First-principles data

ZnAl2Se2S2 in C2, 300 K by r2SCAN → phonon frequency at which cumulative κ_lat reaches 50% of the total 43 cm-1, phonon frequency at which cumulative κ_lat reaches 90% of the total 80 cm-1